Simulation summary

compound & system & functional & remark & result \\
\hline
the reaction Ru(Me-amd)* → Ru(CH3NC(CH2)NCH3)* + H* on Ru(10-11) & Me-amd: N,N'-dimethylacetamidinate & harmonic transition-state theory on r2SCAN+rVV10//rev-vdW-DF2 & the same calculation in rev-vdW-DF2 missed its lab check on barriers & lg(k_fwd/s⁻¹) at 200 °C 10.1; lg(k_fwd/s⁻¹) at 300 °C 10.6; lg(k_fwd/s⁻¹) at 400 °C 11.0; log10 of the backward rate constant in site⁻¹ s⁻¹ at 300 °C and unit coverages 6.1 \\
SiH₂I₂(ads) → SiH₂I(ads) + I(ads) on MoSi₂(112) (tetragonal, Si termination, O precoverage 12.1 nm⁻²) & 1.24 nm² cell & harmonic transition-state theory on RPBE//rev-vdW-DF2 & the surface itself rearranges; the layer has a lower arrangement that the search missed; the barrier may be too high, as the path starts above the reactants' lowest state; the layer rearranges into a higher form than its reference, and a lower one may exist; may include a further rebuilding of the surface; the reactant is unbound in this method, so this means little & lg(k_fwd/s⁻¹) at 200 °C -25.7; lg(k_fwd/s⁻¹) at 300 °C -19.0; lg(k_fwd/s⁻¹) at 400 °C -14.3 \\
the reaction Ir(CH2CHCH2)3* → Ir(CH2CHCH2)2* + CH2CHCH2* on Ir(111) & - & harmonic transition-state theory on optB88-vdW//rev-vdW-DF2 & the same calculation in rev-vdW-DF2 missed its lab check on barriers; only an estimate, as no saddle converged & lg(k_fwd/s⁻¹) at 200 °C 10.4; lg(k_fwd/s⁻¹) at 300 °C 10.8; lg(k_fwd/s⁻¹) at 400 °C 11.0; log10 of the backward rate constant in site⁻¹ s⁻¹ at 300 °C and unit coverages -15.5; base-10 logarithm of the reactive sticking coefficient at 300 °C 0.0 \\
transfer of the cyclic CCHCHCHCHCH ligand from adsorbed Mo(cyclo[CCHCHCHCHCH])(CO)₃ to the Mo(110) surface, giving Mo(CO)₃* and cyclo[CCHCHCHCHCH]* & - & harmonic transition-state theory on RPBE//rev-vdW-DF2 & - & lg(k_fwd/s⁻¹) at 200 °C 4.3; lg(k_fwd/s⁻¹) at 300 °C 5.6; lg(k_fwd/s⁻¹) at 400 °C 6.5; log10 of the backward rate constant in site⁻¹ s⁻¹ at 300 °C and unit coverages 4.3 \\
the reaction Ru(Me-amd)2* → Ru(Me-amd)* + Me-amd* on Al-terminated RuAl(100) & Me-amd: N,N'-dimethylacetamidinate & harmonic transition-state theory on RPBE//rev-vdW-DF2 & the saddle has no imaginary mode on a rigid slab; the saddle is mainly another motion than the bond's breaking & lg(k_fwd/s⁻¹) at 200 °C 5.2; lg(k_fwd/s⁻¹) at 300 °C 6.9; lg(k_fwd/s⁻¹) at 400 °C 8.1; log10 of the backward rate constant in site⁻¹ s⁻¹ at 300 °C and unit coverages 0.4 \\
C₂H₅* + O* → CH₃CH* + OH* on Rh(111) & - & harmonic transition-state theory on rev-vdW-DF2 & this method missed its lab check on barriers & log10 of the forward rate constant in s⁻¹ at 200 °C, per site at unit coverages 0.5; log10 of the forward rate constant in s⁻¹ at 300 °C, per site at unit coverages 2.7; log10 of the forward rate constant in s⁻¹ at 400 °C, per site at unit coverages 4.2; log10 of the backward rate constant in site⁻¹ s⁻¹ at 300 °C and unit coverages 1.7 \\
reaction Ti(N(CH3)2)2(HCl)(NH)* → Ti(N(CH3)2)2(NH)* + HCl* on N/Ti-terminated TiN(100) & - & harmonic transition-state theory on rev-vdW-DF2 & this method missed its lab check on barriers; only an estimate, as no saddle converged; a reactant or product has no intact minimum; further bonds break past the saddle & lg(k_fwd/s⁻¹) at 200 °C 11.5; lg(k_fwd/s⁻¹) at 300 °C 12.0; lg(k_fwd/s⁻¹) at 400 °C 12.3 \\
reaction Ta(HN(CH3)2)(N(CH3)2)4N* → Ta(N(CH3)2)4N* + HN(CH3)2* on N-terminated ε-TaN(10-11) & - & harmonic transition-state theory on rev-vdW-DF2 & this method missed its lab check on barriers & lg(k_fwd/s⁻¹) at 200 °C 10.1; lg(k_fwd/s⁻¹) at 300 °C 10.5; lg(k_fwd/s⁻¹) at 400 °C 10.7; log10 of the backward rate constant in site⁻¹ s⁻¹ at 300 °C and unit coverages -15.1 \\
reaction SiN* → N* + Si* on Si-terminated MnP-type RhSi(011) (axes b < a < c) & - & harmonic transition-state theory on optB88-vdW//rev-vdW-DF2 & the same calculation in rev-vdW-DF2 missed its lab check on barriers & lg(k_fwd/s⁻¹) at 200 °C -0.2; lg(k_fwd/s⁻¹) at 300 °C 2.1; lg(k_fwd/s⁻¹) at 400 °C 3.7; log10 of the backward rate constant in site⁻¹ s⁻¹ at 300 °C and unit coverages 8.7 \\
reaction SiN(C(CH3)(NCH3))(CH3)* → Me-amd* + Si* on Si-terminated CoSi2(111) & Me-amd: N,N'-dimethylacetamidinate & harmonic transition-state theory on rev-vdW-DF2 & this method missed its lab check on barriers & lg(k_fwd/s⁻¹) at 200 °C -3.3; lg(k_fwd/s⁻¹) at 300 °C -0.2; lg(k_fwd/s⁻¹) at 400 °C 1.9; log10 of the backward rate constant in site⁻¹ s⁻¹ at 300 °C and unit coverages 3.3 \\
HCO* dissociation to CO* and H* on C54-phase TiSi₂(131) with mixed Si/Ti termination (indexed with a < b < c) & - & harmonic transition-state theory on optB88-vdW//rev-vdW-DF2 & the same calculation in rev-vdW-DF2 missed its lab check on barriers & lg(k_fwd/s⁻¹) at 200 °C 7.1; lg(k_fwd/s⁻¹) at 300 °C 8.2; lg(k_fwd/s⁻¹) at 400 °C 9.0; log10 of the backward rate constant in site⁻¹ s⁻¹ at 300 °C and unit coverages 9.3 \\
reaction AlH₃Br* + TiBr₃* → TiHBr₃* + AlH₂Br* on the Al-terminated Al₃Ti(110) surface & - & harmonic transition-state theory on rev-vdW-DF2 & this method missed its lab check on barriers; the program warned about an electronic state; no saddle was found on the path & log10 of the forward rate constant in s⁻¹ at 200 °C, per site at unit coverages 10.8; log10 of the forward rate constant in s⁻¹ at 300 °C, per site at unit coverages 11.3; log10 of the forward rate constant in s⁻¹ at 400 °C, per site at unit coverages 11.6 \\
Al(C₂H₅)₃* + NiCl₂* -> Al(C₂H₅)₃Cl* + NiCl* on Al/Ni-terminated NiAl (110) & - & harmonic transition-state theory on rev-vdW-DF2 & this method missed its lab check on barriers; the saddle is only one stage's, and another may be higher; DFT didn't follow the whole path & log10 of the forward rate constant in s⁻¹ at 200 °C, per site at unit coverages 4.7; log10 of the forward rate constant in s⁻¹ at 300 °C, per site at unit coverages 6.4; log10 of the forward rate constant in s⁻¹ at 400 °C, per site at unit coverages 7.6; log10 of the backward rate constant in site⁻¹ s⁻¹ at 300 °C and unit coverages 9.2 \\
loss of one H atom from adsorbed CH₃N(CH)CHCN(CH₂)CH₃ to the Co(0001) surface, leaving CH₃N(C)CHCN(CH₂)CH₃* and H* & - & harmonic transition-state theory on rev-vdW-DF2 & this method missed its lab check on barriers & lg(k_fwd/s⁻¹) at 200 °C 8.3; lg(k_fwd/s⁻¹) at 300 °C 9.2; lg(k_fwd/s⁻¹) at 400 °C 9.8; log10 of the backward rate constant in site⁻¹ s⁻¹ at 300 °C and unit coverages 5.3 \\
the reaction Mo(NH2)Cl* + H* → Mo(NH2)* + HCl* on Mo/N-terminated β-Mo2N(001) & - & harmonic transition-state theory on optB88-vdW//rev-vdW-DF2 & the same calculation in rev-vdW-DF2 missed its lab check on barriers; the program warned about an electronic state; the saddle is only one stage's, and another may be higher; DFT didn't follow the whole path & log10 of the forward rate constant in s⁻¹ at 200 °C, per site at unit coverages -18.1; log10 of the forward rate constant in s⁻¹ at 300 °C, per site at unit coverages -12.5; log10 of the forward rate constant in s⁻¹ at 400 °C, per site at unit coverages -8.6 \\
the reaction AlBrI3* → AlI3* + Br* on Al/Sc-terminated Al3Sc(111) & - & harmonic transition-state theory on r2SCAN+rVV10//rev-vdW-DF2 & the same calculation in rev-vdW-DF2 missed its lab check on barriers; a lower path, on which other bonds change too, may exist & lg(k_fwd/s⁻¹) at 200 °C 2.6; lg(k_fwd/s⁻¹) at 300 °C 4.4; lg(k_fwd/s⁻¹) at 400 °C 5.6; log10 of the backward rate constant in site⁻¹ s⁻¹ at 300 °C and unit coverages -3.9 \\